Computed values

1. low-density a-InGaZnO4 (ρ = 5.24 g/cm³), nearest metal to an H on metal at an O vacancy holding one H (charge -1; with two electrons trapped on metals): HSE06 ΔSCF on r2SCAN geometries (remark: not checked against measurements; a learned potential made the glass; some sites may ionize in a larger cell; most sites are probably less stable than at charge +1) 1-standard-deviation spread of the Zn 2p XPS chemical shift over the 8 sites at which that atom is zinc 0.38 eV